The Zn-Co pair (Zn_Si–Coᵢ) in Si (elemental silicon) (charge 0, spin 1/2, about Cs symmetry, nucleus: Zn with 4 Si at 2.29 to 2.60 Å and 1 Co at 2.40 Å, part of the defect, 2.4 Å from the atom with the most spin) was studied in HSE06 (remark: the ground state is unsure; may be spin-contaminated; the isotropic part lacks core polarization), where its isotropic hyperfine coupling constant of ⁶⁷Zn equals -0.59 MHz and its b(⁶⁷Zn) (hyperfine convention A∥ = a + 2b) equals -6.67 MHz. Within HSE06, the Ag-vacancy pair (Ag_Zn–Vac_O) in ZnO (zinc monoxide) (charge +2, spin 1/2, about Cs symmetry, nucleus: Zn with 4 O at 1.95 to 2.00 Å, 3.07 Å from the atom with the most spin, mean of 2 alike) (remark: the isotropic part lacks core polarization) is found to have an isotropic hyperfine coupling constant of ⁶⁷Zn of -6.02 MHz and a b(⁶⁷Zn) (hyperfine convention A∥ = a + 2b) of 0.84 MHz. Within DD-PBE0 on HSE06 geometries, the Zn-Zn pair (Zn_Ga–Zn_Ga) in GaN (gallium mononitride) (charge 0, spin 1, about Cs symmetry, nucleus: Zn with 4 N at 1.99 to 2.06 Å, part of the defect, 2.06 Å from the atom with the most spin, mean of 2 alike) (remark: probably depends on the cell's size; the isotropic part lacks core polarization) is found to have an isotropic hyperfine coupling constant of ⁶⁷Zn of -25.5 MHz and a b(⁶⁷Zn) (hyperfine convention A∥ = a + 2b) of 2.74 MHz. Hf on Al's site next to Zn on Al's site in wurtzite AlN in P63mc (charge +1, spin 1/2, about Cs symmetry, nucleus: Zn with 4 N at 1.96 to 2.19 Å, part of the defect, 2.19 Å from the atom with the most spin) was studied in HSE06 (remark: the isotropic part lacks core polarization), where its isotropic hyperfine coupling constant of ⁶⁷Zn equals -54.6 MHz and its b(⁶⁷Zn) (hyperfine convention A∥ = a + 2b) equals 9.26 MHz. The Li-W pair (Li_Zn–W_In) in InGaZnO₄ (indium gallium zinc oxide) in P2/m (Ga and Zn ordered in rows, charge +1, spin 1/2, on the In site with 6 O at a mean 2.19 Å, about C1 symmetry, nucleus: Zn with 4 O at 1.94 to 2.06 Å, 3.51 Å from the atom with the most spin) was studied in HSE06 (remark: sensitive to the k-mesh; the isotropic part lacks core polarization), where its isotropic hyperfine coupling constant of ⁶⁷Zn equals 4.36 MHz and its b(⁶⁷Zn) (hyperfine convention A∥ = a + 2b) equals 0.28 MHz. A substitutional Zn impurity in cubic diamond (carbon) (charge 0, spin 1, about C2v symmetry, nucleus: Zn with 4 C at 1.78 to 1.84 Å, part of the defect, 1.84 Å from the atom with the most spin) was studied in r2SCAN on HSE06 geometries (remark: the isotropic part lacks core polarization), where its isotropic hyperfine coupling constant of ⁶⁷Zn equals -38.5 MHz and its b(⁶⁷Zn) (hyperfine convention A∥ = a + 2b) equals -11.1 MHz. Within DD-PBE0 on HSE06 geometries, the Zn-Zn pair (Zn_In–Zn_In) in bixbyite indium sesquioxide in Ia-3 (charge -1, spin 1/2, on the In site with 6 O at a mean 2.18 Å and the In site with 6 O at a mean 2.19 Å, about C1 symmetry, nucleus: Zn with 5 O at 2.05 to 2.16 Å, part of the defect, 2.58 Å from the atom with the most spin) (remark: this charge is never the stable one; the isotropic part lacks core polarization) is found to have an isotropic hyperfine coupling constant of ⁶⁷Zn of -14.4 MHz and a b(⁶⁷Zn) (hyperfine convention A∥ = a + 2b) of 1.29 MHz. The Fe-Zn pair (Fe_Ga–Zn_Ga) in monoclinic gallia (charge +1, spin 3/2, on the Ga site with 4 O at a mean 1.84 Å and the Ga site with 6 O at a mean 2.00 Å, about C1 symmetry, nucleus: Zn with 4 O at 1.88 to 2.07 Å, part of the defect, 3.43 Å from the atom with the most spin) was studied in DD-PBE0 on HSE06 geometries (remark: the ground state is unsure; the isotropic part lacks core polarization), where its isotropic hyperfine coupling constant of ⁶⁷Zn equals -0.15 MHz and its b(⁶⁷Zn) (hyperfine convention A∥ = a + 2b) equals 0.42 MHz.